Computed values

PBEsol predicts that the (100) facet of OsCs2Cl5Br [I4mm] (7.3 Å film) has a total magnetic moment per atom of 0.22 μ_B/atom.
r²SCAN gives Pt2RhCoFe8 [C2/m] a total magnetic moment per atom of 2.31 μ_B/atom.
BEEF-vdW gives the (11-20) facet of NiPdCo4 [P-6m2] (7.6 Å film) a total magnetic moment per atom of 1.32 μ_B/atom.
r²SCAN+rVV10 gives the (110) facet of Mn4WNb5 [P4/mmm] (8.7 Å film) a total magnetic moment per atom of 0.57 μ_B/atom.
r²SCAN predicts that a (10-10) film of Co2Ni2Cu (about 8 Å thick (on the ordered crystal's own axes)) has a total magnetic moment per atom of 1.03 μ_B/atom.
HSE12s gives the (001) facet of Cu8Co [I4/mmm] (5.3 Å film) a total magnetic moment per atom of 0.20 μ_B/atom.
r²SCAN gives the (11-20) surface of RbLiRuF6 [P312] (7.9 Å film) a total magnetic moment per atom of 0.37 μ_B/atom.
HISS gives the (001) facet of Ni6Pd2Fe [C2/m] (10.8 Å film) (remark: doubtful: the run may have ended in a false, metastable or unconverged electronic or spin state) a total magnetic moment per atom of 1.05 μ_B/atom.
HSE06 predicts that the (010) facet of double perovskite PtCoLa2O6 (5.8 Å film) has a total magnetic moment per atom of 0.30 μ_B/atom.
r²SCAN gives AgCu3Ni4Co4Al4 [Immm] a total magnetic moment per atom of 0.25 μ_B/atom.
LDA gives α-TiCl3 [R-3] a total magnetic moment per atom of 0.25 μ_B/atom.
PBEsol gives the (11-20) facet of NiPd3Co3 [R3m] (6.5 Å film) a total magnetic moment per atom of 1.03 μ_B/atom.